DFT results

Pd$_6$SbTe$_2$ [I4mm, No. 107], biaxially strained by -1% in the (001) plane / DFT-HSE06 / volume: 18.9 Å³/atom
LuN$_4$O$_2$ScTa$_2$ [Fmm2, No. 42] / DFT-HSE06 / theoretical band gap: 2.14 eV
bismuth tungsten oxide [C2/m, No. 12], -4.5% uniaxial deformation along [010], cell otherwise fixed / AK13 / electron effective mass: 1.50 m_e
HITeZr [R3m, No. 160] / r2SCAN+rVV10+SOC / volume: 23.0 Å³/atom
IrTi [Pm$\bar{3}$m, No. 221] / DFT (LDA) / formation energy: -0.79 eV/atom
magnesium selenide [R$\bar{3}$m, No. 166] / rev-vdW-DF2 / volume: 29.2 Å³/atom
NbSe$_3$TeZr [Pm, No. 6], biaxially strained by +3% in the (001) plane / DFT-r2SCAN / theoretical band gap: 0.00 eV
CoIr$_9$Ru$_2$ [P4/mmm, No. 123], biaxially strained by +2.4% in the (001) plane / LDA (VWN) (remark: doubtful) / magnetic moment: 0.03 μB/atom